DFT results

When a free-standing (001) film of 5 cation layers cut from non-polar orthorhombic (Pbcn) ZrO2 (indexed on a 5.0 × 5.6 × 5.2 Å cell, bare) is calculated with one-shot HSE06 on r2SCAN+rVV10 orbitals and geometries (remark: not checked against measurements; the Pbcn crystal isn't quite a minimum; the k-mesh can miss a band edge), the electron affinity (EA) from the bulk conduction band minimum, higher-vacuum-level face is 2.59 eV and the electron affinity measured from the bulk E$_{C}$ to the lower of the two surface vacuum levels is 1.43 eV.
When a substrate-free HfO$_{2}$ film 8 cation layers thick, cut parallel to the (-101) plane of the monoclinic P21/c crystal (each face with 3 extra O in peroxide form per 35 Å² surface cell) is calculated with one-shot HSE06 on r2SCAN+rVV10 orbitals and geometries (remark: not checked against measurements; the k-mesh can miss a band edge), the electron affinity from the bulk CBM, averaged over both surfaces is 3.44 eV.
We ran r2SCAN+rVV10 on a free-standing (001) slab of nonpolar orthorhombic (Pbcn) Hf$_{0.5}$Zr$_{0.5}$O$_{2}$ with 4 cation layers (orientation given in the axes of a 5.0 × 5.7 × 5.2 Å cell, Hf planes alternating with Zr planes, both faces clean) (remark: not checked against measurements; the k-mesh can miss a band edge) and found that its electron affinity from the bulk CBM, averaged over both surfaces is 2.42 eV.